Computed values

- amorphous InGaZnO_x (In/Ga/Zn molar ratio 2/1/2), O atom (bonded to 1 In and 3 Zn; 3.69 Å from the defect) at interstitial H (charge -1; as a hydroxyl; nearest metals Zn at 2.4 Å, In at 2.5 Å, Zn at 2.7 Å, Zn at 2.7 Å and In at 2.9 Å): HSE06 on r²SCAN geometries (remark: such values missed their lab check; a learned potential made the glass; metals trap two of the electrons, and in HSE06 such forms are almost never as stable as charge +1; includes a lasting rearrangement of the glass) quadrupole coupling C_Q of ¹⁷O -2.47 MHz
- homogeneous gas reaction in which RhCl(CO) oxidatively adds HI to afford RhHClI(CO): PBE0-D3(BJ)//ωB97X-D3(BJ) (remark: the same calculation in ωB97M-V missed its lab check on activation energies) activation enthalpy at 298 K (from separated reactants, singlet path) -43.4 kJ/mol